Calculated properties

Calculations on the reaction MoO2(acac)2* → MoO(acac)2* + O* on Mo(110) precovered with 9.1 H per nm² (1.75 nm² cell, acac: acetylacetonate) with optB88-vdW//rev-vdW-DF2 (remark: the same calculation in rev-vdW-DF2 missed its lab check on clean surfaces' barriers; the barrier may be too high, as the path starts above the reactants' lowest state; only an estimate, as no saddle converged) yield an E_a from the adsorbed reactant of 0.65 eV and an E_TS relative to the gas-phase reactant of -4.94 eV.